formula & symmetry & theory & result \\
\hline
FePdF4 & Cmmm & r2SCAN+U & ρ 5.03 g/cm³; E_compound − E_competing phases 143 meV per atom \\
Ni3SiO5 & R-3, No. 148 & r2SCAN+U & ρ 4.41 g/cm³ \\
Fe(AsF6)2F & Pnma, No. 62 & r2SCAN+U+rVV10 & ρ 3.54 g/cm³; E_compound − E_competing phases -1 meV per atom \\
intermetallic Co3Rh2Pd & R32, No. 155 & r²SCAN & ρ 10.61 g/cm³; cohesive energy per atom 4.81 eV per atom; density of states at the Fermi level 0.833 per eV per atom \\